With r2SCAN, we obtain for the sodium lanthanum oxide Na₃LaO₃ (space group No. 221) a ΔEf of -2.26 eV atom⁻¹.
Calculations on the calcium copper antimonide Ca₂Cu₃Sb (space group No. 166) with r²SCAN+D3(BJ) yield a ΔEf of -0.27 eV atom⁻¹.